Calculated properties

With rSCAN, we obtain for Al2BP3 (P3m1, no. 156) (uniaxial strain ∥ [0001]: +3%) a strain energy of 10.69 meV atom⁻¹ and a uniaxial stress σ (positive in tension) of 6.526 GPa. Calculations on FK2N2 (C2/m, no. 12) with optPBE-vdW yield a V/N of 19 A^3/atom. With GGA-PBEsol, we obtain for BaCu3In (I4mm, no. 107) (at the lattice parameters of BaAg3In) a density of states N(E) averaged over approximately EF ± 0.2 eV of 0.456 states/eV per atom. With HSE06, we obtain for PdRh3 (P4/mmm, no. 123) a computed VBM–CBM gap of 0.0 eV. Calculations on O6SrW2 (C2/m, no. 12) (-1.5% biaxial strain parallel to (001), zero out-of-plane strain) with HSE06 yield a computed Eg (direct) of 2.563 eV and an average of the two in-plane principal stresses (tension taken as positive) of -5.635 GPa. Calculations on AlCaGaIr (R3m, no. 160) with GGA-PBEsol (remark: without LO-TO splitting) yield a highest optical phonon frequency at Γ of 363 cm^-1. With r²SCAN, we obtain for AgAu2Mg2Ti2Zn (P-4m2, no. 115) a V/N of 17 A^3/atom. With LC-ωPBE, we obtain for Br3Te (Cm, no. 8) (at 1.5 GPa) a computed Eg (direct) of 7.298 eV. Calculations on O3SrZr (R-3c, no. 167) with M05-2X yield a computed VBM–CBM gap of 8.7 eV. With MS1, we obtain for Br4GeNa2 (Cmmm, no. 65) a V/N of 30 A^3/atom. Calculations on AuBO2 (Fmmm, no. 69) with N12 yield a ΔHf of -1.4 eV/atom. Calculations on ordered Mg0.5Cd0.5O (R3m, no. 160) (+1.2% (0001) biaxial strain) with PET-OMat-S (machine-learned potential) yield a V/N of 15 A^3/atom.